GdIr4B4 (P42/n): calculated and measured properties

Lattice constant c: calculated: PBE+U 3.989 Å | measured: 3.979 Å (NdCo4B4 type, X-ray diffraction)
Lattice constant a: calculated: PBE+U 7.658 Å | measured: 7.571 Å (NdCo4B4 type, X-ray diffraction)